DFT results

SrPbW2S8 [I-4]
functional: HSE06
mean atomic volume: 26 A^3/atom

Rb3TaTe4 [I-43m], +2.4% biaxial strain in the (001) plane
functional: r²SCAN
mean atomic volume: 45 A^3/atom

In7Te10 [R32], -0.75% biaxial strain in the (0001) plane
functional: GGA-PBEsol
calculated E_g^dir: 0.852 eV

CaY2GaO [P4/mmm]
functional: LDA
mean atomic volume: 20 A^3/atom

Mg2PN3 [Cmc21], +1.5% uniaxial strain along [001], other dimensions held
functional: N12
photon energy at which the absorption coefficient reaches 10 μm⁻¹: 5.175 eV
power reflection coefficient at 589 nm: 12.78 %
589 nm refractive index: 2.113
optical constant k at λ = 589 nm: 0.000
193 nm refractive index: 2.632
optical constant k at λ = 193 nm: 0.992

Mn4Fe2InGa [Pmmm]
functional: GGA-PBEsol
mean atomic volume: 13 A^3/atom

theta-Al2O3 [C2/m], +1.12% shear strain between [100] and [010]
functional: r²SCAN
calculated band gap: 5.6 eV
experiment: unstrained Al2O3 (θ, C2/m): band gap = 7.4 eV

PdPtLiZn [I4/mmm]
functional: PET-OMAD-S (machine-learned potential)
lowest ω_opt(Γ) (< 0 if imaginary): 87.79 1/cm

copper zinc germanium sulfide [Ama2], -3% biaxial strain in the (001) plane
functional: PET-MAD-S 1.6 (machine-learned potential)
energy difference ΔE with respect to the unstrained lattice: 9.515 meV atom⁻¹
avg. in-plane stress (+ = tension): -2.797 GPa

C4Br4S3 [P-1]
functional: HSE06+D3(BJ)
lowest ω_opt(Γ) (< 0 if imaginary): 23.70 1/cm

YbCuIn2 [Cmcm]
functional: MACE-MPA-0 (machine-learned potential)
arithmetic mean of the Voigt and Reuss shear moduli: 25.83 GPa
modulus of elasticity (Hill average): 66.59 GPa
VRH Poisson's ratio: 0.289
longitudinal wave velocity of the polycrystalline aggregate: 3.171 km s⁻¹
isotropic aggregate V_S: 1.727 km s⁻¹
Θ_D (elastic): 203.6 K

Y2MnZrS6 [R3], -0.8% biaxial strain in the (10-10) plane
functional: GGA-PBEsol
mean atomic volume: 22 A^3/atom

C6H8FNTe2 [P41]
functional: HSE06+D3
mean atomic volume: 12 A^3/atom

MoGa [Pm-3m]
functional: MACE-MPA-0 (machine-learned potential)
mean atomic volume: 15 A^3/atom

AmO2 [Fm-3m], +2.25% biaxial strain in the (001) plane
functional: r²SCAN
magnetization M: 1.7 Bohr magnetons per atom

Ag2MnSeO6 [R3], spins up-up-down
functional: PBEsol+U
magnetization M: 0.1 Bohr magnetons per atom

Co9ZnGa2 [P4/mmm], on the lattice of Cu9ZnGa2
functional: GGA-PBEsol
magnetization M: 1.1 Bohr magnetons per atom

Hf4TiMo [Amm2], at 4 GPa
functional: HSE06
mean atomic volume: 20 A^3/atom

PdCoNiSi6 [Imm2]
functional: MACE-MPA-0 (machine-learned potential)
remark: without LO-TO splitting
highest phonon wavenumber at q = 0 (without LO–TO splitting): 355 1/cm

C10H18Br2N4S2Sn [P-1], -2.4% uniaxial strain along [010]
functional: r2SCAN+D3(BJ)
remark: doubtful: the cells may differ in a second way, such as a distortion that only some of them made, so their differences needn't come from the stated change
electron effective mass m*: 3.05 m₀

C14H14Cl2N2OHg [P-1], on the lattice of C14H14Cl2N2OZn
functional: LDA
calculated band gap: 1.9 eV

Pb3SnS4 [C2/c], -0.5% uniaxial strain along [001]
functional: GGA-PBEsol
mean atomic volume: 25 A^3/atom

Mg5SnS4Te2 [P3m1]
functional: r²SCAN
calculated E_g^dir: 1.570 eV

ZrSnS4 [P-4m2]
functional: PET-OMat-S (machine-learned potential)
remark: without LO-TO splitting
highest phonon wavenumber at q = 0 (without LO–TO splitting): 317 1/cm

ScAgCu2F8 [I-4]
functional: HSE06
magnetization M: 0.2 Bohr magnetons per atom

Zr3TiS8 [R-3m], at 2 GPa
functional: HSE06+D3
mean atomic volume: 21 A^3/atom

calcium nitride [C2/m]
functional: MACE-MPA-0 (machine-learned potential)
formation energy: -0.8 eV/atom
experiment: Ca3N2 (Ia-3): formation enthalpy = -431 kJ/mol (single crystal, 298 K)

TiCoPtAl [F-43m], -2.4% uniaxial strain along [001]
functional: r2SCAN+rVV10
magnetization M: 0.5 Bohr magnetons per atom

Sr4Zn3Si [Pmm2]
functional: PET-MAD-S 1.6 (machine-learned potential)
mean atomic volume: 31 A^3/atom

Sr2Al2O5 [Immm]
functional: HSE06
calculated band gap: 3.8 eV

AsS2 [C2/m], +2% uniaxial strain along [010], other dimensions held
functional: DSH
calculated band gap: 1.6 eV

tin disulfide, nanosheet, +2% biaxial strain in its plane
functional: LDA
valence band maximum below the vacuum level: 7.1 eV